Computed values

crystal & case & theory & remark & energy barrier for the surface reaction from the adsorbed initial state [eV] \\
\hline
the reaction RuOF4* → RuOF3* + F* on Ru(0001) precovered with 11.8 Si per nm² & 1.02 nm² cell & optB88-vdW//rev-vdW-DF2 & the same calculation in rev-vdW-DF2 missed its lab check on clean surfaces' barriers; the surface itself rearranges; an adsorbed state may be short-lived; it may split as it lands; the layer has a lower arrangement that the search missed; further bonds break past the saddle & 0.06 \\